Compound  Case  Functional  Remark  Oxygen-17 quadrupolar coupling C_Q [MHz]
a-InGaZnO4 (low density, 5.53 g/cc)  O atom (bonded to 2 In and 1 Zn at 1.96 to 2.06 Å), defect-free, quenched sample 6  r2SCAN with semicore states  such values missed their lab check; a learned potential made the glass  5.37